1. Pt [Fm-3m], dilute Sr solute: DFT (r2SCAN) (remark: it replaces Pt) impurity solution energy relative to its pure element -0.35 eV, ΔH_soln (at solute saturation) 3.25 eV, volume change of the host lattice 10.4 Å³ per solute atom, binding energy E_b of the most strongly bound adjacent solute–vacancy pair 0.49 eV
2. PbBiO(AsO4) [C2/m], (11-1)-oriented surface, terminated by Pb over O, from the bulk band edges: DFT (r2SCAN) E_vac − E_VBM 5.89 eV
3. Cu(BF4)2(010) surface [C2/m], terminated by 2 F over CuB2F4: r2SCAN+rVV10 outward relaxation of surface F atoms relative to the slab center -0.02 Å
4. BaGaSnH [P3m1], gallium on the tin site: r2SCAN with HSE06 band edges unpaired-electron count n_unp at a net charge of 0 1, unpaired-electron count n_unp at a net charge of -1 0.00
5. Mg4ZnSe5 [R3m], vanadium replacing magnesium, site 3a at 0 0 0.4: r2SCAN+rVV10 with HSE06 band edges E_ZPL (hole capture, initial charge 0) 1.82 eV, lattice relaxation energy for hole capture by the 0 charge state 0.46 eV, average phonon energy for hole capture in charge state 0 26 meV, HR factor S, lower limit (h⁺ capture, charge state 0) 17.6, classical nonradiative hole-trapping barrier (defect charge 0 before capture) 1.00 eV, luminescence band maximum for radiative capture of a hole by the defect with charge 0 1.36 eV
6. Ag3FeF8(010) surface [P1], terminated by F over AgF, from the bulk band edges: hybrid DFT (HSE06) E_vac − E_VBM 8.11 eV
7. Zn2Ni3O8 [C2/m], (100) surface, ending in Zn over 4 O: r2SCAN+U direction-averaged surface stress (tensile positive) -2.4 N/m
8. Sc3RuGa2 [P4/mmm], (100) surface, ending in 3 Sc over RuGa2: DFT (r2SCAN) work function 3.44 eV
9. In3GaO6 [R-3], tin replacing indium: hybrid DFT (HSE06) (+/0) CTL above the VBM 2.97 eV, (+/0) CTL below the CBM 0.02 eV
10. β-Si3N4 [P63/m], C on Si's site next to O on N's site: DFT (r2SCAN) (remark: the host may rearrange around O_N(-1)) E_b for C_Si⁰ + O_N⁻ ⇌ (C_Si–O_N)⁻ (isolated defects minus complex) 2.58 eV, E_b for C_Si⁻ + O_N⁻ ⇌ (C_Si–O_N)²⁻ (isolated defects minus complex) 2.28 eV
11. Sr2GdSbO6(10-1) surface [P2_1/c], terminated by O over O and O: DFT (r2SCAN) m_loc of the uppermost Gd sites 6.75 μB
12. monoclinic HfO2 [P2_1/c], fluorine replacing oxygen adjacent to aluminum replacing hafnium: hybrid DFT (HSE06) E_b for Al_Hf⁰ + F_O⁺ ⇌ (Al_Hf–F_O)⁺ (isolated defects minus complex) 0.21 eV, E_b for Al_Hf⁻ + F_O⁺ ⇌ (Al_Hf–F_O)⁰ (isolated defects minus complex) 0.68 eV
13. low-temperature clinopyroxene LiCrSi2O6(100) surface, terminated by half a plane of O over O, Si, Si, O, 2 O and LiCr, from the bulk band edges: r2SCAN+U electron affinity 3.72 eV
14. tetragonal SrCrO3 [P4/mmm], neutral Sr vacancy, Sr-rich: r2SCAN+U (remark: Another defect let the crystal relax to a form that is 9 meV per atom lower, so the crystal may be unstable, though in a metal so small a gain may come from the sampling of k-points) formation energy before geometry optimization 8.97 eV, change in total magnetization 0.0 μB
15. Sr2SnO4 [Cmce], neutral strontium vacancy defect, Sr-rich: DFT (r2SCAN) formation energy before geometry optimization 10.32 eV, change in total magnetization 2 μB
16. V2P(001) surface [Pnma], terminated by V over P: DFT (r2SCAN) work function 4.48 eV
17. beta-La2WO6, lanthanum vacancy defect, site 4a at 0.24 0.05 0.17, in the growth that favours it most: r2SCAN with HSE06 band edges (remark: further charges may be stable) E_form at the VBM (q = +3) 0.70 eV, E_form at the VBM (q = +2) 1.39 eV, E_form at the VBM (q = +1) 2.34 eV, E_form at the VBM (q = 0) 3.90 eV, E_form at the VBM (q = -1) 5.51 eV, E_form at the VBM (q = -3) 8.63 eV
18. Tl2PbGeS4 [P21/c], (30-2) surface, ending in TlPbGeS3 over TlS, from the bulk band edges: r2SCAN+rVV10 electron affinity 3.50 eV
19. BaY2CoO5(100) surface [Pnma], terminated by 2 O over Y: r2SCAN+U surface energy 1.22 J m-2
20. beta-Mg2P2O7(11-1) surface [C2/m], terminated by half a plane of O over half a plane of O and P: DFT (r2SCAN) surface energy 1.11 J m-2
21. alpha-LaB3O6(010) surface, terminated by 2 B over 2 O, from the bulk band edges: DFT (r2SCAN) E_vac − E_VBM 7.37 eV
22. Rb2Cd(SeO3)2 [R-3m], indium replacing cadmium, in the growth that favours it most: r2SCAN with HSE06 band edges formation energy for E_F in the middle of the band gap 0.23 eV
23. olivine-type Mg2SiS4 [Pnma], Sm on Mg's site, site 4c at 0.23 0.25 0.49: hybrid DFT (HSE06) (remark: further charges may be stable; 4f levels left out) (+/-) CTL above the VBM 3.30 eV, (+/-) CTL below the CBM 0.73 eV
24. Mn2FeAl3 [P4/mmm], (103) surface, ending in Mn2FeAl3 over Mn2FeAl3: DFT (r2SCAN) outward relaxation of surface Al atoms relative to the slab center 0.15 Å, outward relaxation of surface Mn atoms relative to the slab center 0.13 Å, outward relaxation of surface Fe atoms relative to the slab center -0.26 Å
25. rock-salt PbSe, arsenic replacing selenium, in the growth that favours it most: r2SCAN+rVV10 with HSE06 band edges formation energy for E_F in the middle of the band gap 0.17 eV
26. HgCdSe2(010) surface [Pmn2_1], terminated by half a plane of HgSe over CdSe, from the bulk band edges: r2SCAN+rVV10 E_vac − E_VBM 6.06 eV
27. YF3 [P6_3/m], oxygen replacing fluorine: r2SCAN with HSE06 band edges free-to-bound emission linewidth at 300 K (electron capture in charge state 0) 0.82 eV
28. BaSn2O2(OH)2(10-1) surface [P2_1/m], terminated by H (out of OH) over O (out of OH) and H, from the bulk band edges: r2SCAN+rVV10 electron affinity 2.05 eV
29. W2Ga5(110) surface [P4/mbm], terminated by 2 Ga (out of WGa2) over W (out of WGa2) and 2 Ga: DFT (r2SCAN) work function 4.50 eV
30. Lu0.5Y0.5VO3 [Pnma], random alloy: r2SCAN+U formation energy -3.27 eV/atom
31. 1T-PtS2, hydrogen at an interstitial site, in the growth that favours it most: r2SCAN+rVV10 with HSE06 band edges (remark: further charges may be stable) formation energy for E_F in the middle of the band gap 1.46 eV
32. Sr6ZrO8(100) surface [Fm-3m], terminated by O over Sr4O2, from the bulk band edges: hybrid DFT (HSE06) E_vac − E_VBM 4.88 eV